DFT results

| crystal | symmetry | system | method | volume [Å³ per atom] |
|---|---|---|---|---|
| Ca2MoWO8 | P2/c | 2 + 2 superlattice | hybrid DFT (HSE06) | 13 |